Computed values

With r2SCANh, we obtain for Rb2ThAu2Se4 (space group C2/m) a theoretical band gap of 1.76 eV.
Calculations on KNa2LaI6 (space group R3) (+1.5% biaxial strain in the (0001) plane) with r2SCAN+D3(BJ) yield a theoretical band gap of 3.52 eV.
With HISS, we obtain for HfTaN (space group Cmmm) (in the HfZrN lattice) a theoretical band gap of 0.00 eV.
With r²SCAN, we obtain for TiCo2Al2 (space group I4/mmm) a theoretical band gap of 0.00 eV.